compound & space group & case & functional & result \\
\hline
MgZnSe₂ & Pmc2₁ & at 300 K & r²SCAN+rVV10 & frequency below which heat is carried (50%) 45 cm-1; frequency below which heat is carried (90%) 92 cm-1 \\
Ba₂MgP₂ & Cmc2₁ & at 600 K & r²SCAN+rVV10 & median free path (heat carriers) 17 nm; median speed (heat carriers) 2.0 km/s; median lifetime (heat carriers) 8.2 ps \\